Within RPBE, cubic Mn4Ir7Ge6(211) in Im-3m is found to have a RPBE-calculated hydrogen adsorption energy ΔE_H* of -0.54 eV, an OH adsorption energy (RPBE) of -0.34 eV and a relative adsorption energy Ead(H) − Ead(OH) at the RPBE level of -0.20 eV.
cubic HfZr3N4(100) in Pm-3m (slab: large) was studied in RPBE, where its RPBE-calculated hydrogen adsorption energy ΔE_H* equals -0.25 eV.
rhombohedral W6TeI10(01-12) in R32 was studied in RPBE (remark: relaxed again to an a axis 16% longer than its try's), where its RPBE-calculated hydrogen adsorption energy ΔE_H* equals -0.19 eV.
Within RPBE, cubic Mg32OTe31(110) in P-43m is found to have a RPBE-calculated hydrogen adsorption energy ΔE_H* of 1.29 eV.
half-Heusler ScNiSb in F-43m was studied in RPBE, where its RPBE-calculated hydrogen adsorption energy ΔE_H* equals -0.35 eV.
rhombohedral Pt4Cu3(0001) in R-3m was studied in RPBE, where its RPBE-calculated hydrogen adsorption energy ΔE_H* equals -0.20 eV.
The (011) surface of LiNiSn in Pmmn was studied in RPBE, where its RPBE-calculated hydrogen adsorption energy ΔE_H* equals -0.37 eV.
orthorhombic CoNiGeAs(101) in Pmn2_1 (slab: large) was studied in RPBE, where its RPBE-calculated hydrogen adsorption energy ΔE_H* equals -0.02 eV, its RPBE-calculated oxygen adsorption energy ΔE_O* equals 0.90 eV and its hydrogen adsorption energy minus oxygen adsorption energy calculated with the RPBE functional equals -0.92 eV.
Within RPBE, orthorhombic MoO2(011) in Pnma is found to have a RPBE-calculated hydrogen adsorption energy ΔE_H* of -0.29 eV.
Within RPBE, cubic Rh2ZnGe(110) in Fm-3m is found to have a RPBE-calculated hydrogen adsorption energy ΔE_H* of -0.31 eV, a RPBE-calculated sulfur adsorption energy ΔE_S* of -1.03 eV and a hydrogen adsorption energy minus sulfur adsorption energy calculated with the RPBE functional of 0.71 eV.
Within RPBE, tetragonal Pd5AlTe(001) in P4/mmm is found to have a RPBE-calculated hydrogen adsorption energy ΔE_H* of -0.38 eV.
hexagonal Ta5N6 in P6_3/mcm (slab: large) was studied in RPBE, where its RPBE-calculated hydrogen adsorption energy ΔE_H* equals -0.88 eV.
Within RPBE, triclinic ZrBr2(100) in P-1 (remark: relaxed again to a c axis 22% longer than its try's) is found to have a RPBE-calculated hydrogen adsorption energy ΔE_H* of -0.65 eV.
Within RPBE, the (104) surface of Fe3CoAl4 in P4/mmm is found to have a RPBE-calculated hydrogen adsorption energy ΔE_H* of -0.58 eV, a RPBE-calculated nitrogen adsorption energy ΔE_N* of -0.85 eV and a hydrogen adsorption energy minus nitrogen adsorption energy calculated with the RPBE functional of 0.27 eV.
Within RPBE, monoclinic Mg3Rh2Cu2CdSb4(100) in Pm is found to have a RPBE-calculated hydrogen adsorption energy ΔE_H* of 0.00 eV.
Within RPBE, orthorhombic TaNi2Te2(001) in Pnma is found to have a RPBE-calculated hydrogen adsorption energy ΔE_H* of 0.36 eV, a RPBE-calculated sulfur adsorption energy ΔE_S* of 1.65 eV and a hydrogen adsorption energy minus sulfur adsorption energy calculated with the RPBE functional of -1.29 eV.